Calculated properties

formula  case  method  remark  QCC C_Q for In-115 [MHz]  quadrupolar asymmetry
In-Ga-Zn oxide (amorphous, 3:2:1 metal atomic ratio)  In atom (bonded to 5 O; 3.30 Å from the defect) at interstitial H (charge -1; as H on metal; nearest metals Zn at 1.7 Å, In at 1.8 Å, In at 2.6 Å, In at 3.3 Å and Ga at 3.7 Å)  DFT (r2SCAN)  such values missed their lab check, which had only other elements; a learned potential made the glass; usually not the lowest form at this charge  -193  0.54